formula	space group	system	theory	number of carbon vacancies remaining	total number of atoms left in interstitial, off-lattice or antisite positions	number of same-species replacements	final displacement of the primary knock-on atom [Å]
carbon (C)	Fd-3m	struck C lattice atom, individual trajectory, 184-atom cell, T = 0 K, struck atom bound to 4 C atoms and given 61.6 eV of kinetic energy, directed about 3° from [110] and 37° from the direction of a bonding partner, C atom 2.5 Å forward along the recoil axis at a lateral offset of 0.1 Å	r2SCAN molecular dynamics	2	4	1	3.8